DFT results

[r2SCAN] La2BeSiO6 (Fm-3m): net spin moment = 0.00 μB per atom
[r2SCAN] LuTaB4 (P6/mmm): net spin moment = 0.00 μB per atom
[r2SCAN] Nb6InSi (P-4): net spin moment = 0.00 μB per atom
[r2SCAN+rVV10] Sc2ZrSe3 (P-3m1): net spin moment = 0.00 μB per atom
[r2SCAN] BaOsIrB2 (I-4m2): net spin moment = 0.00 μB per atom
[r2SCAN+rVV10] SnSbTe (P3m1): net spin moment = 0.00 μB per atom
[r2SCAN] ZrNbV3Mo (R3m) (remark: the magnetic order is undecided): net spin moment = 0.03 μB per atom
[r2SCAN] BaTaO3 (Pm-3m): net spin moment = 0.00 μB per atom
[r2SCAN] Sc2PtAuSiSb (R3m): net spin moment = 0.00 μB per atom
[r2SCAN] Fe6Si6H (P21): net spin moment = 0.39 μB per atom
[r2SCAN] cubic Laves phase LuCo2 (Fd-3m): net spin moment = 0.73 μB per atom
[r2SCAN] CsAu2In3 (R-3m): net spin moment = 0.00 μB per atom
[vdW-DF3-opt2] Ca2Mg2N (R-3m): net spin moment = 0.00 μB per atom
[HSE06+D3] TaW2ReS8 (Cmcm): net spin moment = 0.00 μB per atom
[r2SCAN] chromic sulfide (R-3c): net spin moment = 1.20 μB per atom
[r2SCAN] Heusler Ni2ZnGe: net spin moment = 0.00 μB per atom